1. Dy1 Ni2 P2 (#139): r²SCAN ⟨q_Bader⟩(Dy) 1.64 e, ⟨q_Bader⟩(Ni) -0.04 e, ⟨q_Bader⟩(P) -0.78 e
2. Mn4 Mo1 Nb1 (#216): r²SCAN ⟨q_Bader⟩(Nb) 0.80 e, ⟨q_Bader⟩(Mo) -0.11 e, ⟨q_Bader⟩(Mn) -0.17 e
3. Au11 La1 Pt1 (#12): r²SCAN ⟨q_Bader⟩(La) 1.86 e, ⟨q_Bader⟩(Pt) -0.25 e, ⟨q_Bader⟩(Au) -0.15 e
4. Co1 Pt8 W2 (#12): r²SCAN ⟨q_Bader⟩(W) 1.24 e, ⟨q_Bader⟩(Co) 0.71 e, ⟨q_Bader⟩(Pt) -0.40 e
5. SrEuAg2S2F2 (P4mm): r²SCAN ⟨q_Bader⟩(Ag) 0.29 e, ⟨q_Bader⟩(Sr) 1.64 e, ⟨q_Bader⟩(Eu) 1.66 e, ⟨q_Bader⟩(S) -1.08 e, ⟨q_Bader⟩(F) -0.85 e
6. Br5 Fr2 Na3 (#12): r²SCAN+rVV10 ⟨q_Bader⟩(Fr) 0.84 e, ⟨q_Bader⟩(Na) 0.88 e, ⟨q_Bader⟩(Br) -0.86 e
7. C6H16Cl2N2O3 (P21): r²SCAN+rVV10 ⟨q_Bader⟩(C) 0.40 e, ⟨q_Bader⟩(H) 0.31 e, ⟨q_Bader⟩(O) -1.19 e, ⟨q_Bader⟩(N) -1.14 e, ⟨q_Bader⟩(Cl) -0.75 e
8. Al1 Hf4 Rh1 (#97): r²SCAN ⟨q_Bader⟩(Hf) 0.77 e, ⟨q_Bader⟩(Rh) -2.43 e, ⟨q_Bader⟩(Al) -0.65 e
9. B9 Rb4 S9 (#2): r²SCAN ⟨q_Bader⟩(Rb) 0.85 e, ⟨q_Bader⟩(B) 0.89 e, ⟨q_Bader⟩(S) -1.27 e
10. Cs2 Ge1 Se3 (#12): r²SCAN+rVV10 ⟨q_Bader⟩(Cs) 0.80 e, ⟨q_Bader⟩(Ge) 1.03 e, ⟨q_Bader⟩(Se) -0.88 e
11. Ba2 Si1 Sn1 Zn2 (#187): r²SCAN ⟨q_Bader⟩(Ba) 1.27 e, ⟨q_Bader⟩(Zn) -0.19 e, ⟨q_Bader⟩(Sn) -0.98 e, ⟨q_Bader⟩(Si) -1.19 e
12. Ag2 Cl8 Na1 Sb1 (#2): r²SCAN+rVV10 ⟨q_Bader⟩(Na) 0.89 e, ⟨q_Bader⟩(Ag) 0.64 e, ⟨q_Bader⟩(Sb) 2.25 e, ⟨q_Bader⟩(Cl) -0.55 e
13. Ac3 Li2 O9 Os1 (#164): r²SCAN ⟨q_Bader⟩(Li) 0.89 e, ⟨q_Bader⟩(Ac) 2.27 e, ⟨q_Bader⟩(Os) 2.66 e, ⟨q_Bader⟩(O) -1.25 e
14. HfRhPdCu (Pmmm): r²SCAN ⟨q_Bader⟩(Hf) 1.76 e, ⟨q_Bader⟩(Rh) -0.88 e, ⟨q_Bader⟩(Pd) -0.76 e, ⟨q_Bader⟩(Cu) -0.11 e
15. Cs2GeTe4 (Pnma): r²SCAN+rVV10 ⟨q_Bader⟩(Cs) 0.76 e, ⟨q_Bader⟩(Ge) 0.40 e, ⟨q_Bader⟩(Te) -0.48 e
16. Al3 Au2 Ba1 (#63): r²SCAN ⟨q_Bader⟩(Ba) 1.17 e, ⟨q_Bader⟩(Au) -2.19 e, ⟨q_Bader⟩(Al) 1.07 e
17. In2 Sr1 Zn2 (#139): r²SCAN ⟨q_Bader⟩(Sr) 1.38 e, ⟨q_Bader⟩(Zn) -0.21 e, ⟨q_Bader⟩(In) -0.48 e
18. wulfenite (PbMoO4): r²SCAN ⟨q_Bader⟩(Pb) 1.56 e, ⟨q_Bader⟩(Mo) 2.73 e, ⟨q_Bader⟩(O) -1.07 e
19. Ti4Nb3Mo4 (C2/m): r²SCAN ⟨q_Bader⟩(Ti) 0.96 e, ⟨q_Bader⟩(Nb) 0.10 e, ⟨q_Bader⟩(Mo) -1.04 e
20. C4H3AgN2O (#14): r²SCAN+rVV10 ⟨q_Bader⟩(Ag) 0.61 e, ⟨q_Bader⟩(C) 0.73 e, ⟨q_Bader⟩(O) -1.26 e, ⟨q_Bader⟩(N) -1.31 e, ⟨q_Bader⟩(H) 0.11 e
21. Al1 La3 Zn3 (#12): r²SCAN ⟨q_Bader⟩(La) 1.14 e, ⟨q_Bader⟩(Zn) -1.08 e, ⟨q_Bader⟩(Al) -0.18 e
22. Al1 Pt2 Y6 (#71): r²SCAN ⟨q_Bader⟩(Y) 1.22 e, ⟨q_Bader⟩(Pt) -2.52 e, ⟨q_Bader⟩(Al) -2.26 e
23. Sr3Al2SbO9 (P-3m1): r²SCAN ⟨q_Bader⟩(Sr) 1.62 e, ⟨q_Bader⟩(Al) 2.60 e, ⟨q_Bader⟩(Sb) 3.12 e, ⟨q_Bader⟩(O) -1.46 e
24. B12 H12 I1 Rb3 (#166): r²SCAN ⟨q_Bader⟩(Rb) 0.87 e, ⟨q_Bader⟩(B) 0.50 e, ⟨q_Bader⟩(H) -0.66 e, ⟨q_Bader⟩(I) -0.78 e